CH2CHCHCH2 adsorbed on Mo(110) was studied in detailed balance with unit sticking on rev-vdW-DF2 (remark: this method missed its lab check on binding energies), where its log10(k_des/s⁻¹) at 200 °C equals -13.1, its log10(k_des/s⁻¹) at 300 °C equals -7.6 and its log10(k_des/s⁻¹) at 400 °C equals -3.7.